Calculated properties

Within r2SCAN+rVV10, amorphous C38H24B20N18 at 3.118 g/cm³ (remark: a learned potential made the glass) is found to have a Young's modulus of elasticity of 610 GPa, a mean coordination number ⟨r⟩ of 3.86, a mean nearest-neighbour bond distance of 1.510 Å, a formation energy per atom (E_form) of 0.163 eV/atom and a P of 50 GPa.

Within r2SCAN+rVV10, non-crystalline Si15B22N31H32 (at.%, 2.492 g/cc) (remark: a learned potential made the glass) is found to have a Young's modulus of elasticity of 208 GPa, a mean nearest-neighbour bond distance of 1.633 Å, a formation energy per atom (E_form) of -0.552 eV/atom and a P of 8.2 GPa.

non-crystalline C90Si10 (3.299 g/cc) was studied in r2SCAN+rVV10 (remark: a learned potential made the glass), where its Young's modulus of elasticity equals 645 GPa, its mean coordination number ⟨r⟩ equals 3.91, its mean nearest-neighbour bond distance equals 1.616 Å, its formation energy per atom (E_form) equals 0.605 eV/atom and its P equals 13 GPa.

Within r2SCAN+rVV10, non-crystalline C85H15 (at.%, 2.559 g/cc) (remark: a learned potential made the glass) is found to have a Young's modulus of elasticity of 422 GPa, a mean coordination number ⟨r⟩ of 3.42, a mean nearest-neighbour bond distance of 1.493 Å, a formation energy per atom (E_form) of 0.430 eV/atom and a P of 6.9 GPa.

amorphous C58B20N16Si6 at 3.446 g/cm³ was studied in r2SCAN+rVV10 (remark: a learned potential made the glass), where its Young's modulus of elasticity equals 684 GPa, its mean coordination number ⟨r⟩ equals 3.98, its mean nearest-neighbour bond distance equals 1.580 Å, its formation energy per atom (E_form) equals 0.242 eV/atom and its P equals 31 GPa.

non-crystalline Si20C52N28 (at.%, 2.853 g/cc) was studied in r2SCAN+rVV10 (remark: a learned potential made the glass), where its Young's modulus of elasticity equals 296 GPa, its mean coordination number ⟨r⟩ equals 3.28, its mean nearest-neighbour bond distance equals 1.596 Å, its formation energy per atom (E_form) equals -0.0714 eV/atom and its P equals 4.5 GPa.

Within r2SCAN+rVV10, non-crystalline B35C65 (3.167 g/cc) (remark: a learned potential made the glass) is found to have a Young's modulus of elasticity of 602 GPa, a mean coordination number ⟨r⟩ of 4.32, a mean nearest-neighbour bond distance of 1.586 Å, a formation energy per atom (E_form) of 0.546 eV/atom and a P of 33 GPa.

non-crystalline Si35B57H8 (at.%, 2.278 g/cc) was studied in r2SCAN+rVV10 (remark: a learned potential made the glass), where its Young's modulus of elasticity equals 171 GPa, its mean coordination number ⟨r⟩ equals 5.15, its mean nearest-neighbour bond distance equals 1.968 Å, its formation energy per atom (E_form) equals 0.220 eV/atom and its P equals -1.0 GPa.